First-principles data

Crystal	Symmetry	System	Theory	Remark	Result	observed
TaHf₂Se₃Te₃	Cm	-	r2SCAN+D3(BJ)	-	density of states within about 0.2 eV of the Fermi level 0.357 states/eV per atom	-
LiO₂ (lithium superoxide)	Pbca	(001) surface plane, d_slab = 7.4 Å	SCAN	-	calculated smallest direct gap 0.694 eV	-
Au₃Ni₃Te₈	R-3m	substitutional Cu on the Au site (6-fold site), 1/6 substitution	WC	doubtful: it includes the strain energy of another functional's geometry	substitution energy 0.0 eV	-
GaZn₅Ca₆(010) surface	Cmmm	d_slab = 7.6 Å	DFT-HSE06	-	work function 3.1 eV	-
Sr2UCu2S5	C2/m	neutral Cu vacancy, 30-atom cell	DFT-r2SCAN	-	net spin moment of the cell 5 μB; largest spin moment on one atom 1.728 μB	-
Ca3Ni2Ga3	P-1	neutral Ca vacancy (14-fold site), 32-atom cell	DFT (LDA)	-	density of states within about 0.4 eV of the Fermi level 0.582 states/eV per atom	-
Mo₂La₂C₃(010) surface	C2/m	d_slab = 6.9 Å	DFT-PBEsol	-	calculated band gap 0.0 eV	-
Pt2Cu3	Pm	neutral Cu-on-Pt antisite (site 1 of 4), 30-atom cell, Cu-rich	SevenNet-0 (machine-learned potential)	-	formation energy 0.0 eV	-
VTiTa₃C₅(110) surface	I4mm	d_slab = 8.7 Å	DFT-r2SCAN	-	surface energy 1.6 J/m2	-
ZnO₂ (zinc dioxide)	Pa-3	substitutional As on the Zn site, 1/16 substitution	r2SCAN+rVV10	-	substitution energy 4.4 eV	-
AlGa₂InSb₄	Amm2	neutral Sb-on-In antisite, vs. pure elements, 32 atoms/cell	DFT-HSE06	doubtful: it includes the strain energy of another functional's geometry	formation energy 2.1 eV	-
YTaCo4B4	P4/mmm	neutral Ta vacancy, 40-atom cell	DFT-PBEsol	-	density of states within about 0.4 eV of the Fermi level 0.519 states/eV per atom	-
ScInGaN3	C2/m	Al substituting for Ga (site 1 of 2), 1 in 4	DFT-r2SCAN	-	lattice constant a 16.37 Å; lattice constant b 3.168 Å; lattice constant c 5.408 Å; mean distance from the doped site to its 6 nearest neighbours 2.133 Å; change in volume per atom -0.813 %	-
Ga₅PSb₄(100) surface	Imm2	d_slab = 8.5 Å	DFT-PBEsol	-	ionization energy 4.7 eV	-
ZrS₂ (zirconium disulphide)	-	substitutional Se on the S site in a sheet, dopant: Se, 2.08%	DFT-HSE06	-	electron affinity 5.1 eV	-
Pb₆MgS₇	P-1	neutral Pb monovacancy (site 2 of 3), supercell of 28 atoms	DFT-HSE06	-	calculated widest gap near the Fermi level 1.409 eV; calculated gap between filled and empty levels 0.000 eV	-
InBi₂ScO₆	R3	-	DFT-PBEsol	-	bulk modulus 106 GPa	-
MnGe	P213	-	N12	-	net magnetic moment 0.7 μB/atom	saturation moment per atom 0.95 μB (B20, in a saturating field, 5 K, approximate; field-induced technical saturation above about 13 T, helimagnet, magnetization curves)
CoRu₅Nb₃Ta	Cm	-	DFT-PBEsol	-	density of states within about 0.4 eV of the Fermi level 0.658 states/eV per atom; energy of mixing from Nb4Ru5Co and Ta4Ru5Co in the C2/m structure -2.339 meV/atom	-
HgAg₂GeS₂Se₂	C2	substitutional Al on the Hg site, 1/4 substitution	DFT-HSE06	doubtful	net spin moment of the cell 0.500 μB; largest spin moment on one atom 0.056 μB	-
InPd₂SrSi	P4/nmm	neutral interstitial Pd, supercell of 30 atoms	DFT-HSE06	-	density of states within about 0.4 eV of the Fermi level 0.411 states/eV per atom	-
ThOPo	P4/nmm	-	DFT (LDA)	-	hole mass (harmonic mean over directions) 0.281 m_e	-
ilmenite-type lithium metaniobate	R-3	-	r2SCAN0	-	calculated widest gap near the Fermi level 6.739 eV; calculated gap between filled and empty levels 6.739 eV	LiNbO3 (R3c): band gap 4.0 eV (approximate value)
TaWO4	Cm	neutral W vacancy, 36-atom cell, from the pure elements	PET-MAD-S 1.6 (machine-learned potential)	doubtful: it includes the strain energy of another functional's geometry	formation energy 3.6 eV	-